DFT results

r2SCAN ΔSCF on r2SCAN+rVV10 geometries gives a Hf atom (in Cl2Hf; bonded to 2 Cl, and to 3 O of the surface) of the adsorbed product of the step O-H* + O-HfCl3* → (O)2HfCl2* + HCl (earlier: HfCl4 binds at O-H and loses Cl as HCl) on HfO2(001) (monoclinic, hydroxylated, bridging OH at 7.6 nm⁻²) (0.95 nm⁻² coverage) (remark: not checked against measurements; the product may have lower forms; less sure for a transition metal in a compound) a XPS chemical shift of Hf 4f7/2 vs. Hf bonded to 4 Cl in HfCl4(g) of -2.63 eV, an initial-state component of the Hf 4f7/2 binding energy shift with respect to Hf coordinated by 4 Cl atoms in gaseous HfCl4 of -1.58 eV and a Hf 4f7/2 final-state shift (screening part only) vs. Hf bonded to 4 Cl in HfCl4(g) of -1.05 eV.